Calculated properties

compound	space group	case	theory	remark	mean nearest-neighbour distance [angstrom]	film thickness (nucleus to nucleus) [angstrom]	closest atom–atom distance [angstrom]
NbSi4Ti	Amm2	(010) slab, 5.3 Å film	DFT-PBEsol	-	2.486	3.794	2.391
C3Nb2Ta	Immm	(001) slab, 4.8 Å film	DFT-PBE	-	2.181	3.155	2.125
Hf2TiCN2	Imm2	(010) surface, 6.8 Å film	DFT-PBE	-	2.177	4.612	2.078
Cu2MnSn	Ama2	(100) surface, 6.4 Å film	DFT-PBEsol	not the ground state	2.621	4.725	2.562